Calculated properties

| formula | system | functional | remark | result |
|---|---|---|---|---|
| a free-standing (100) film of 6 cation layers cut from monoclinic (P21/c) HfO2 | at +1.5% biaxial strain, bare | r²SCAN+rVV10 | not checked against measurements | mean cation Bader charge in cation layer 1 (counted from the surface, mean of both faces) 2.57 e; mean cation Bader charge in cation layer 2 (counted from the surface, mean of both faces) 2.64 e; mean cation Bader charge in cation layer 3 (counted from the surface, mean of both faces) 2.65 e |
| a free-standing (110) film of 6 cation layers cut from tetragonal (P42/nmc) ZrO2 | indexed on a 3.6 × 3.6 × 5.2 Å cell, with 1 NH3 taken up on each face per 26 Å² cell | r²SCAN+rVV10 | not checked against measurements; it may have no barrier to the lower form; sensitive to the arrangement of H; only metastable | mean cation Bader charge in cation layer 1 (counted from the face with the higher vacuum level) 2.64 e; mean cation Bader charge in cation layer 2 (counted from the face with the higher vacuum level) 2.68 e; mean cation Bader charge in cation layer 3 (counted from the face with the higher vacuum level) 2.68 e; mean cation Bader charge in cation layer 4 (counted from the face with the higher vacuum level) 2.68 e; mean cation Bader charge in cation layer 5 (counted from the face with the higher vacuum level) 2.68 e; mean cation Bader charge in cation layer 6 (counted from the face with the higher vacuum level) 2.64 e |
| a free-standing (-111) film of 8 cation layers cut from monoclinic (P21/c) Hf0.5Zr0.5O2 | Hf and Zr in alternate planes, bare | r²SCAN+rVV10 | not checked against measurements | mean cation Bader charge in cation layer 1 (counted from the face with the higher vacuum level) 2.63 e; mean cation Bader charge in cation layer 2 (counted from the face with the higher vacuum level) 2.67 e; mean cation Bader charge in cation layer 3 (counted from the face with the higher vacuum level) 2.67 e; mean cation Bader charge in cation layer 4 (counted from the face with the higher vacuum level) 2.67 e; mean cation Bader charge in cation layer 5 (counted from the face with the higher vacuum level) 2.67 e; mean cation Bader charge in cation layer 6 (counted from the face with the higher vacuum level) 2.67 e |